Mg₂SSe [R3̄m, rhombohedral], -3% biaxial strain in the (0001) plane
functional: MN12-SX
theoretical band gap: 3.2 eV

orthorhombic BeSiN₂ [Pna2₁, orthorhombic], +1.6% biaxial strain in the (001) plane, other dimensions held
functional: r2SCAN
lowest optical phonon at the zone centre (negative if imaginary): 304.0 cm⁻¹
mean electronic relative permittivity: 4.292
long-wavelength refractive index (mean over directions): 2.072

YAlO3 [Imma], -1% uniaxial strain along [100]
functional: r2SCAN
longest distance from Y to its first shell of neighbours: 2.338 Å
mean transverse strain: 0.208 %

cubic Fe₃O₄, at 5 GPa
functional: AM05
remark: doubtful: the run may have ended in a false, metastable or unconverged electronic or spin state
net magnetic moment: 1.8 μB per atom
lab value: Fe3O4 (magnetite, Fd-3m) at ambient pressure: saturation moment per atom 0.586 μB (0 K)

gamma-Ca2SiO4 [Pnma]
functional: PBEsol
formation energy: -3.1 eV per atom
lab value: formation enthalpy -2318 kJ/mol (γ Ca-olivine, 298 K)

KNa₂As [Fm3̄m, cubic]
functional: WC
theoretical band gap: 0.6 eV

Hf₂ZrVN₄ [Pmmm, orthorhombic], on the lattice of Hf2ZrTiN4
functional: r2SCAN
mean distance to the nearest neighbour: 2.216 Å
mean distance from the V site to its 6 nearest neighbours: 2.217 Å

HgZn4STe4 [I-4]
functional: PBEsol
remark: doubtful
static dielectric constant: 13

Mg₅Au₃ [Cmmm, orthorhombic]
functional: HISS
volume: 19 Å³ per atom

Zn₃Al [Cmmm, orthorhombic]
functional: PBEsol
theoretical band gap: 0.0 eV

MgO, -2% uniaxial strain along [001]
functional: PBEsol
energy relative to the unstrained cell: 3.198 meV/atom
uniaxial stress, positive in tension: -5.622 GPa

IrAsTe [Pmn21], +2% biaxial strain in the (100) plane
functional: SCAN0
energy relative to the unstrained cell: 15.18 meV/atom
mean in-plane stress, positive in tension: 6.250 GPa

Cs₂Zn₃Zr₂S₈ [P1̄, triclinic]
functional: LDA
remark: doubtful: it includes the strain energy of another functional's geometry
formation energy: -1.3 eV per atom

CdHgZn4Se6 [P3m1]
functional: HSE06
remark: without LO-TO splitting
highest zone-center phonon frequency: 236 cm⁻¹

Na₂YInO₄ [P2/m, monoclinic]
functional: HSE06
formation energy: -2.3 eV per atom

HfP₂ [P6/mmm, hexagonal]
functional: HSE06
density of states within about 0.2 eV of the Fermi level: 0.509 states/eV per atom
mean Fermi velocity: 8.898 10⁵ m/s